Compound & System & Method & Remark & Result \\
\hline
hydroxylated (0001) surface of wurtzite ZnO with 5.6 bridging OH groups per nm² & surface Zn atom (bonded to 4 O; 1.3 Å below the adsorbate-free surface's top heavy atom; one of 2 alike) beside the adsorbed product of the step O-SnMe3* + H2O → O-SnMe2(OH)* + CH4 (earlier: SnMe4 binds at O-H and loses Me as CH4), coverage 0.92 per nm² & r2SCAN+rVV10 & the slab has an unscreened polarization field; the product may have lower forms & shortest bond length Zn-O 1.97 Å; longest bond length Zn-O 2.05 Å \\
surface-hydroxylated m-HfO$_2$($\bar{1}$11) (2.3 OH_t and 2.3 OH_br per nm²) & Zn atom (bonded to 2 O of the surface) of the adsorbed product of the step O-H* + O-ZnEt* → (O)2Zn* + C2H6 (earlier: ZnEt2 binds at O-H and loses Et as C2H6), coverage 0.76 per nm² & r2SCAN+rVV10 & the product may have lower forms & shortest bond length Zn-O (to the surface) 1.75 Å; longest bond length Zn-O (to the surface) 1.79 Å; height above the adsorbate-free surface's top heavy atom 0.2 Å \\